Computed values

Calculations on SF6 adsorbed on fluorinated monoclinic HfO2(001) with 7.6 bridging F per nm² (non-dissociative adsorption, θ = 0.95 nm⁻²) with r2SCAN+rVV10 (remark: one of several forms of this termination; the surface is metastable, as it has a lower form) yield a net Bader charge on the adsorbate of -0.01 e and a vacuum level shift on adsorption of -0.40 eV.

Calculations on SiHOH adsorbed on Mo(111) with rev-vdW-DF2 yield a net Bader charge on the adsorbate of -0.66 e, a work function change on adsorption (one adsorbate per 1.2 nm²) of -0.09 eV and a highest harmonic wavenumber of the adsorbate of 3570 cm-1.

With rev-vdW-DF2, we obtain for CCHCHC(C)CC* on Ir(211) a net Bader charge on the adsorbate of -1.00 e, a work function change on adsorption (one adsorbate per 1.09 nm²) of -0.49 eV and a highest harmonic wavenumber of the adsorbate of 3086 cm-1.

Calculations on AlH(iPr-amd) adsorbed on Al/Ni-terminated NiAl(110) (iPr-amd: N,N'-diisopropylacetamidinate) with rev-vdW-DF2 yield a net Bader charge on the adsorbate of 0.70 e, a work function change on adsorption (one adsorbate per 1.64 nm²) of -1.07 eV and a highest harmonic wavenumber of the adsorbate of 3092 cm-1.